{"formula": "Y2CdSe4 (yttrium cadmium selenide)", "sg": "I41/amd", "case": "point defect P_Se, 1 in 16", "xc": "LDA", "remark": "doubtful: it includes the strain energy of another functional's geometry", "ΔE_sub [eV]": 2.5}